Simulation summary

Formula, Functional, Remark, Result
bond scission of adsorbed CH₃C(CH₂)C(CH₂)(CH₃)O that gives CH₃C(CH)C(CH₂)(CH₃)O* and H* on ruthenium (0001), harmonic transition-state theory on rev-vdW-DF2, this method missed its lab check on barriers, "base-10 logarithm of the forward reaction rate constant in s⁻¹ at 200 °C 10.0; base-10 logarithm of the forward reaction rate constant in s⁻¹ at 300 °C 10.5; base-10 logarithm of the forward reaction rate constant in s⁻¹ at 400 °C 10.9; log10 k_b (s⁻¹ per site, unit coverages) at 300 °C 6.7"
reaction MoH2Cp2* + O* → MoH2(cyclo[CCHCHCHCH])(Cp)* + OH* on Mo(111), harmonic transition-state theory on r2SCAN+rVV10//rev-vdW-DF2, the same calculation in rev-vdW-DF2 missed its lab check on barriers, "200 °C forward rate constant per site at unit coverages, log10(k/s⁻¹) 5.9; 300 °C forward rate constant per site at unit coverages, log10(k/s⁻¹) 7.1; 400 °C forward rate constant per site at unit coverages, log10(k/s⁻¹) 8.0; log10 k_b (s⁻¹ per site, unit coverages) at 300 °C -5.5"